DFT results

interstitial hydrogen in amorphous InGaZnO4, per-site values, averaged / HSE06 (remark: a learned potential made the glass; not checked against measurements; the RPA puts such levels lower in energy; some of its traps are shallow in r2SCAN, and may ionise in a larger cell) / (-1/+1) charge transition level below the CBM -0.70 eV / trap depth below EC of the (+1/-1) level, after any downhill migration hop in each charge state -0.71 eV